DFT results

According to PET-OMAD-S (machine-learned potential), substitutional sulfur on the selenium site (site 2 of 4) in trigonal Mo3 Se4 Te4 Ti1 in P3m1 (1 of 12 replaced) (remark: doubtful: it includes the strain energy of another functional's geometry) has a substitution energy E_sub of -0.23 eV. At the HSE06 level, Zn substituting for Al in Ca2Rh3Al in R-3m (1 in 4) shows a substitution energy E_sub of 1.12 eV. According to r2SCAN+rVV10+SOC, In substituting for Si in SrPt3Si2 in P6/mmm (1 in 12) (remark: doubtful: it includes the strain energy of another functional's geometry) has a substitution energy E_sub of 0.32 eV. According to r2SCAN+D3(BJ)-ATM, substitutional strontium on the potassium site (9-fold site) in trigonal Br3 In1 K1 in P-3 (1 of 8 replaced) (remark: doubtful: it includes the strain energy of another functional's geometry) has a substitution energy E_sub of -0.80 eV. According to r2SCAN+SOC, substitutional tantalum on the niobium site in tetragonal Nb1 Ni1 Ru2 in P4/mmm (1 of 8 replaced) (remark: doubtful: it includes the strain energy of another functional's geometry) has a substitution energy E_sub of -0.23 eV. At the PET-MAD-S 1.6 (machine-learned potential) level, Br substituting for Se (site 2 of 2) in Y8GaSe4S3 in R-3m (1 in 8) shows a substitution energy E_sub of 1.36 eV. At the r2SCAN+D3(BJ) level, substitutional indium on the copper site in chalcopyrite CuBS2 (1 of 10 replaced) shows a substitution energy E_sub of 3.48 eV. According to PET-MAD-S 1.6 (machine-learned potential), substitutional lead on the magnesium site (site 3 of 3) in tetragonal Hf3 Mg5 in P4/mmm (1 of 20 replaced) has a substitution energy E_sub of -0.24 eV. At the PET-OMat-S (machine-learned potential) level, Ni substituting for In in K2NaInBr4 in P2/m (1 in 4) shows a substitution energy E_sub of 2.39 eV. At the r2SCAN level, substitutional palladium in cubic Nb (niobium metal) in Im-3m (1 of 32 replaced) shows a substitution energy E_sub of -0.69 eV. At the AM05 level, substitutional bismuth on the tin site in tetragonal Ir1 Ru1 Sn1 Ti1 in I-4m2 (1 of 8 replaced) (remark: doubtful: it includes the strain energy of another functional's geometry) shows a substitution energy E_sub of 1.73 eV. At the HSE06 level, La substituting for Ba in Ba2RuN2 in I4/mmm (1 in 10) shows a substitution energy E_sub of -0.68 eV. At the BEEF-vdW level, Co substituting for Ni in V7Ni in Im-3m (1 in 4) shows a substitution energy E_sub of -0.20 eV. According to HSE06, substitutional bismuth on the yttrium site in cubic O7 V2 Y2 in Fd-3m (1 of 8 replaced) (remark: doubtful: it includes the strain energy of another functional's geometry) has a substitution energy E_sub of 7.22 eV. At the PBEsol level, substitutional oxygen on the nitrogen site in orthorhombic B1 Hf4 N2 in Cmcm (1 of 12 replaced) shows a substitution energy E_sub of -1.23 eV. At the BLYP level, substitutional strontium on the lanthanum site in rhombohedral perovskite lanthanum gallium oxide (1 of 8 replaced) (remark: doubtful: it includes the strain energy of another functional's geometry) shows a substitution energy E_sub of 3.18 eV. According to HSE06, substitutional selenium on the nitrogen site (site 3 of 4) in tetragonal C2 Hf3 N4 Ti3 in P4mm (1 of 16 replaced) (remark: doubtful) has a substitution energy E_sub of 3.17 eV. According to optB86b-vdW, substitutional lutetium on the hafnium site (15-fold site) in triclinic As4 Hf2 Pd4 Ti1 in P1 (1 of 6 replaced) (remark: doubtful: it includes the strain energy of another functional's geometry) has a substitution energy E_sub of -0.45 eV. According to r2SCAN, substitutional lanthanum on the strontium site (site 3 of 3) in tetragonal Au4 Ge1 Sr5 in P4/mmm (1 of 20 replaced) (remark: doubtful) has a substitution energy E_sub of -0.36 eV. According to HSE06+D3(BJ), Sn substituting for W in 2H-WS2 in P63/mmc (1 in 8) (remark: doubtful: it includes the strain energy of another functional's geometry) has a substitution energy E_sub of 5.75 eV. At the PET-MAD-S 1.6 (machine-learned potential) level, K substituting for Ba in BaPtBi in P-6m2 (1 in 8) shows a substitution energy E_sub of 1.82 eV. According to HSE06, Pt substituting for Ge (site 2 of 2) in GeS2 in Fdd2 (1 in 12) has a substitution energy E_sub of 2.37 eV. At the r2SCAN level, substitutional nickel on the cobalt site in orthorhombic Co2 La5 Te1 in Fmmm (1 of 8 replaced) (remark: doubtful: it includes the strain energy of another functional's geometry) shows a substitution energy E_sub of -1.02 eV. According to BEEF-vdW, substitutional cadmium on the indium site in cubic In1 O1 Sr3 in Pm-3m (1 of 8 replaced) (remark: doubtful: it includes the strain energy of another functional's geometry) has a substitution energy E_sub of 0.55 eV. At the vdW-DF level, P substituting for N in AgH4WNS4 in I-4 (1 in 4) (remark: doubtful: it includes the strain energy of another functional's geometry) shows a substitution energy E_sub of 1.98 eV. At the r2SCAN+rVV10+SOC level, substitutional silicon on the gallium site (site 5 of 8) in monoclinic As5 Ga8 P2 Sb1 in Pm (1 of 16 replaced) (remark: doubtful: it includes the strain energy of another functional's geometry) shows a substitution energy E_sub of 1.46 eV. At the r2SCAN level, substitutional rhenium on the nickel site (site 1 of 2) in rhombohedral Ni4 O8 Sr1 in R-3m (1 of 8 replaced) (remark: doubtful: it includes the strain energy of another functional's geometry) shows a substitution energy E_sub of -2.15 eV. According to PBEsol, substitutional phosphorus on the sulfur site (site 1 of 4) in orthorhombic Bi3 In1 S6 in Cmc21 (1 of 24 replaced) has a substitution energy E_sub of 1.99 eV. At the rev-vdW-DF2 level, substitutional tellurium on the sulfur site (site 4 of 6) in trigonal ordered SnS1.5Se0.5 in P3m1 (1 of 18 replaced) shows a substitution energy E_sub of 0.82 eV. According to HSE06+D3(BJ), substitutional iron on the technetium site in α-technetium(III) chloride (1 of 6 replaced) (remark: doubtful: it includes the strain energy of another functional's geometry) has a substitution energy E_sub of -0.05 eV. At the PET-MAD-S 1.6 (machine-learned potential) level, Sn substituting for Sb (site 1 of 3) in Ga7As4Sb3 in P1 (1 in 6) shows a substitution energy E_sub of 0.92 eV. At the r2SCAN level, substitutional titanium on the niobium site in rhombohedral Cr3 Fe1 Nb2 in R-3m (1 of 8 replaced) shows a substitution energy E_sub of -0.15 eV.